DFT results

LAK on r²SCAN geometries run on amorphous InGaZnO4 with a low mass density of 5.24 g cm⁻³, In atom (bonded to 5 O; 3.90 Å from the defect) at an O vacancy (charge 0; the missing O was bonded to 1 Ga and 2 Zn; nearest metals Zn at 1.4 Å, Zn at 1.6 Å, Ga at 1.6 Å, Zn at 3.5 Å and Ga at 3.6 Å) (remark: such values missed their lab check, which had only other elements; a learned potential made the glass) finished: quadrupole coupling C_Q of ¹¹⁵In = -195 MHz